## non-centrosymmetric orthorhombic Pca21 HfO2 with S on 6.25% of the anion positions, Hf32O60S4 supercell, zero stress
r²SCAN+rVV10 results
crystal density: 10.337 g/cm3
effective polar-mode frequency: 281 cm⁻¹

## bare θ-TaN(0001), ending in Ta, ordered monolayer of the amine C12H27N (R-NH2 → RNH2*, R = dodecyl), 5.38 molecules per nm², 2 per cell
rev-vdW-DF2 results
count of tail torsion angles in the gauche state: 0 per cell
⟨N_bonds⟩ (molecule–surface): 1 per molecule
mean bond length between adsorbate N and surface Ta: 2.35 angstrom